{"compound": "FeNbSe2", "space_group": "#14", "method": "DFT (LDA)", "net magnetic moment μ [Bohr magnetons per atom]": 0.5}
{"compound": "GeMoZr (0 1 0)", "space_group": "#62", "system": "t_film = 7.1 Å", "method": "HISS", "remark": "doubtful: it includes the strain energy of another functional's geometry", "specific surface energy [J m-2]": 2.6}
{"compound": "O5TiV2 (0 0 1)", "space_group": "#63", "system": "t_film = 14.6 Å", "method": "DFT-HSE06", "calculated E_gap [eV]": 1.9}
{"compound": "As2BaLi2 (1 0 0)", "space_group": "#139", "system": "t_film = 11.2 Å", "method": "DFT-HSE06", "calculated minimum vertical band gap [eV]": 0.914}
{"compound": "Ag14PdPt", "space_group": "#38", "method": "rMS-RPBEl", "density of states N(E) averaged over approximately EF ± 0.4 eV [states/eV per atom]": 0.318}
{"compound": "CoIrLaSi2", "space_group": "#119", "system": "neutral missing Si atom (VSi), 25-atom supercell, elemental reference states", "method": "r2SCAN+rVV10", "formation energy [eV]": 3.5}
{"compound": "AgScYZn", "space_group": "#216", "method": "PET-OMAD-S (machine-learned potential)", "longitudinal acoustic velocity (polycrystalline average) [km s⁻¹]": 4.197, "S-wave velocity of the polycrystalline material [km s⁻¹]": 2.085, "θD from elastic constants [K]": 254.0}
{"compound": "VSnPtS6", "space_group": "Cm", "system": "neutral S vacancy (next to 2 Sn and 1 V), 27-atom cell", "method": "HSE06+D3(BJ)", "density of states N(E) averaged over approximately EF ± 0.4 eV [states/eV per atom]": 0.008, "total spin magnetic moment of the cell [μ_B]": 5, "highest spin moment of any atom [μ_B]": 1.819}
{"compound": "Ba3FeO4", "space_group": "R-3c", "system": "neutral Ar interstitial, 32-atom cell, from the pure elements", "method": "DFT-HSE06", "formation energy [eV]": 3.7}
{"compound": "Cd2S3Zn (10-10)", "space_group": "#186", "system": "t_film = 10.4 Å", "method": "PET-MAD-S 1.6 (machine-learned potential)", "specific surface energy [J m-2]": 0.4}
{"compound": "Rh3ScY2", "system": "(010)-cut slab, approx. thickness: 14 Å, orientation: {110} (parent cubic basis)", "method": "HISS+SOC", "electron work function [eV]": 3.4}
{"compound": "Co2NiPd6", "space_group": "#69", "method": "DFT-HSE06", "remark": "doubtful: the cells may be in different spin or electronic states, so their differences needn't come from the stated change", "net magnetic moment μ [Bohr magnetons per atom]": 0.8}
{"compound": "Cu4ScY5 (1 1 0)", "space_group": "#123", "system": "t_film = 9.7 Å", "method": "DFT-PBEsol", "specific surface energy [J m-2]": 1.2}
{"compound": "N11OSc6Y6", "space_group": "#5", "system": "middle pair", "method": "MACE-MPA-0 (machine-learned potential)", "remark": "doubtful: the cells may differ in a second way, such as a distortion that only some of them made, so their differences needn't come from the stated change", "pair interaction energy E_int (negative values indicate attraction) [eV]": 0.248}
{"compound": "EuHg (1 1 0)", "space_group": "#221", "system": "t_film = 5.4 Å", "method": "DFT-PBEsol", "remark": "doubtful", "density of states N(E) averaged over approximately EF ± 0.2 eV [states/eV per atom]": 1.234}
{"compound": "Fe5Pt4Pd", "space_group": "P2/m", "system": "(110) surface, 4.6 Å film", "method": "DFT-HSE06", "calculated E_gap [eV]": 0.0}
{"compound": "GeTi2 (0 0 1)", "space_group": "#139", "system": "t_film = 21.4 Å", "method": "LDA (VWN)", "density of states N(E) averaged over approximately EF ± 0.2 eV [states/eV per atom]": 1.122}
{"compound": "AgAu4Sn", "space_group": "#12", "method": "DFT-PBEsol", "density of states N(E) averaged over approximately EF ± 0.4 eV [states/eV per atom]": 0.269}
{"compound": "PbSe2Zn", "space_group": "#186", "method": "r2SCAN-L", "electron band mass [m₀]": 0.28}
{"compound": "CoIn8", "space_group": "#157", "system": "neutral missing In atom (VIn) (next to 2 Co and 8 In), calculated in a cell of 27 atoms", "method": "DFT-HSE06", "density of states N(E) averaged over approximately EF ± 0.4 eV [states/eV per atom]": 0.430}
{"compound": "MgO3Sn2", "space_group": "#25", "system": "2D form, 1L", "method": "r2SCAN+D3(BJ)", "remark": "doubtful", "ionization potential [eV]": 4.5}
{"compound": "Br4Cl2SeTl2", "space_group": "#87", "method": "DFT-PBEsol", "volume per atom [Å³ per atom]": 28}
{"compound": "Sc2GaAl2N5", "space_group": "R-3m", "system": "In substituting for Ga, 1 in 4", "method": "GW (G₀W₀@r2SCAN)", "calculated largest energy gap near the Fermi level [eV]": 2.569, "calculated HOMO-LUMO gap [eV]": 2.569}
{"compound": "STe3Zn4", "space_group": "#38", "system": "neutral Te-on-Zn antisite (TeZn) (next to 1 S and 3 Te), 32-atom supercell, elemental reference states", "method": "MS1", "remark": "doubtful: it includes the strain energy of another functional's geometry", "formation energy [eV]": 2.6}